Calculated properties

At the r2SCAN level, Sc3OsC4 in C2/m (r2SCAN structure, axes b < c < a) shows an average carrier speed at the Fermi level of 4.60 ×10⁵ m/s. According to HSE06, Li8Pb3 in R-3m (at the r2SCAN equilibrium geometry) has an average carrier speed at the Fermi level of 8.82 ×10⁵ m/s. According to r2SCAN, β-Ge2Mo in I4/mmm (at the r2SCAN equilibrium geometry) has an average carrier speed at the Fermi level of 5.45 ×10⁵ m/s. At the r2SCAN + SOC level, Ba2Pd in Pnma (r2SCAN-relaxed structure, b < a < c) shows an average carrier speed at the Fermi level of 3.14 ×10⁵ m/s.